Calculated properties

trigonal La2Pt3NiIn2 (11-20) surface (#156), film thickness 4.6 Å; DFT (r2SCAN); average distance from each atom to its closest neighbor: 2.621 Å; film thickness (nucleus to nucleus): 2.656 Å; shortest nearest-neighbor distance: 2.483 Å
monoclinic GaAl2Te3 (#12), freestanding sheet, 2L; r2SCAN+D3(BJ); average distance from each atom to its closest neighbor: 2.574 Å; separation of the outermost nuclei along the surface normal: 13.15 Å; average interlayer spacing: 7.677 Å
orthorhombic Sc2WBiO8 (010) surface (#65), film thickness 6.9 Å; DFT (r2SCAN); average distance from each atom to its closest neighbor: 1.966 Å; film thickness (nucleus to nucleus): 6.315 Å; shortest nearest-neighbor distance: 1.798 Å
hexagonal MgGa2 (0001) surface (#194), film thickness 10.2 Å; DFT (r2SCAN); average distance from each atom to its closest neighbor: 2.718 Å; film thickness (nucleus to nucleus): 9.995 Å; shortest nearest-neighbor distance: 2.584 Å
V3Mn2Fe (P4/mmm), (101) surface, 10.8 Å film; DFT (r2SCAN) (remark: doubtful); average distance from each atom to its closest neighbor: 2.545 Å; film thickness (nucleus to nucleus): 10.33 Å; shortest nearest-neighbor distance: 2.486 Å
orthorhombic sodium peroxide (010) surface (#71), film thickness 4.8 Å; hybrid DFT (HSE06); average distance from each atom to its closest neighbor: 1.868 Å; film thickness (nucleus to nucleus): 3.425 Å; shortest nearest-neighbor distance: 1.502 Å
cubic CrIr3 (311) surface (#221), film thickness 5.7 Å; DFT (r2SCAN); average distance from each atom to its closest neighbor: 2.590 Å; film thickness (nucleus to nucleus): 4.366 Å; shortest nearest-neighbor distance: 2.572 Å
orthorhombic nickel metavanadate (010) surface (#38), film thickness 10.7 Å; hybrid DFT (HSE06); average distance from each atom to its closest neighbor: 1.718 Å; film thickness (nucleus to nucleus): 10.70 Å; shortest nearest-neighbor distance: 1.546 Å
YbNi2B2C (I4/mmm), (100) surface, 6.9 Å film; DFT (r2SCAN); average distance from each atom to its closest neighbor: 1.816 Å; film thickness (nucleus to nucleus): 5.433 Å; shortest nearest-neighbor distance: 1.444 Å
tetragonal FeCo5Ni2 (100) surface (#139), film thickness 8.7 Å; DFT (r2SCAN); average distance from each atom to its closest neighbor: 2.435 Å; film thickness (nucleus to nucleus): 7.008 Å; shortest nearest-neighbor distance: 2.409 Å
rhombohedral K4ZnSb2 (10-10) surface (#166), film thickness 5.1 Å; DFT (r2SCAN); average distance from each atom to its closest neighbor: 2.974 Å; film thickness (nucleus to nucleus): 7.617 Å; shortest nearest-neighbor distance: 2.442 Å
monoclinic SrYAgSe3 (001) surface (#11), film thickness 8.9 Å; DFT (PBEsol); average distance from each atom to its closest neighbor: 2.763 Å; film thickness (nucleus to nucleus): 6.771 Å; shortest nearest-neighbor distance: 2.595 Å
In4GaAs2Sb3 (I-4m2), (100) surface, 6.7 Å film; DFT (r2SCAN); average distance from each atom to its closest neighbor: 2.687 Å; film thickness (nucleus to nucleus): 5.194 Å; shortest nearest-neighbor distance: 2.459 Å
δ′-dititanium nitride (101) surface (#141), film thickness 7.4 Å; DFT (r2SCAN); average distance from each atom to its closest neighbor: 1.993 Å; film thickness (nucleus to nucleus): 6.156 Å; shortest nearest-neighbor distance: 1.898 Å
CaIrP (P213), (001) surface, 9.2 Å film; DFT (r2SCAN); average distance from each atom to its closest neighbor: 2.463 Å; film thickness (nucleus to nucleus): 8.271 Å; shortest nearest-neighbor distance: 2.204 Å
rhombohedral SrCuBi (11-20) surface (#160), film thickness 6.9 Å; DFT (r2SCAN); average distance from each atom to its closest neighbor: 2.763 Å; film thickness (nucleus to nucleus): 4.996 Å; shortest nearest-neighbor distance: 2.576 Å
rhombohedral YNi4Ga2Al (10-10) surface (#166), film thickness 4.6 Å; DFT (PBEsol); average distance from each atom to its closest neighbor: 2.389 Å; film thickness (nucleus to nucleus): 3.732 Å; shortest nearest-neighbor distance: 2.296 Å
tetragonal Sc4CS3 (100) surface (#139), film thickness 7.6 Å; DFT (r2SCAN); average distance from each atom to its closest neighbor: 2.378 Å; film thickness (nucleus to nucleus): 5.497 Å; shortest nearest-neighbor distance: 2.193 Å
Ni2AuInSb (P3m1), (11-20) surface, 6.3 Å film; DFT (r2SCAN); average distance from each atom to its closest neighbor: 2.572 Å; film thickness (nucleus to nucleus): 4.525 Å; shortest nearest-neighbor distance: 2.434 Å
tetragonal Cr2Rh3Zn (110) surface (#123), film thickness 4.2 Å; DFT (PBEsol); average distance from each atom to its closest neighbor: 2.472 Å; film thickness (nucleus to nucleus): 2.436 Å; shortest nearest-neighbor distance: 2.420 Å
Y3Ni2CuAl3, (10-10) surface slab, thickness ≈ 12 Å, indices referred to the ordered cell, Er substituted for the outermost Y; DFT (PBEsol); average distance from each atom to its closest neighbor: 2.627 Å; separation of the outermost nuclei along the surface normal: 10.82 Å; substituent–host NN distance in the slab: 2.834 Å
tetragonal CaNi4Sb2 (100) surface (#140), film thickness 7.6 Å; DFT (r2SCAN); average distance from each atom to its closest neighbor: 2.558 Å; film thickness (nucleus to nucleus): 6.345 Å; shortest nearest-neighbor distance: 2.425 Å
tetragonal HfTiCu (110) surface (#129), film thickness 8.6 Å; DFT (r2SCAN); average distance from each atom to its closest neighbor: 2.587 Å; film thickness (nucleus to nucleus): 6.651 Å; shortest nearest-neighbor distance: 2.517 Å
monoclinic AgInZrTe3 (010) surface (#11), film thickness 8.2 Å; DFT (PBEsol); average distance from each atom to its closest neighbor: 2.799 Å; film thickness (nucleus to nucleus): 7.283 Å; shortest nearest-neighbor distance: 2.696 Å